First-principles data

| Compound | Space group | Method | Remark | E_f [eV/atom] |
|---|---|---|---|---|
| Si₂CGe | P3m1 | PBE | - | 0.39 |
| CuYF₂Cl₂ | P4mm | PET-MAD-S 1.6 (machine-learned potential) | doubtful: it includes the strain energy of another functional's geometry | -2.56 |